DFT results

| crystal | space group | functional | calculated band gap [eV] |
|---|---|---|---|
| K$_{3}$Ag$_{2}$CoF$_{9}$ (potassium silver cobalt fluoride) | No. 2 | HSE | 0.65 |